At the DFT-r2SCAN level, orthorhombic ordered Mg0.25Cd0.75Te (space group Pmm2, no. 25) shows an atomic volume of 34.9 Å³/atom. At the DFT-PBEsol level, rhombohedral ordered Cd0.6Zn0.4Te (space group R3m, no. 160) (uniaxially strained by +1.5% along [11-20]) shows an atomic volume of 31.8 Å³/atom.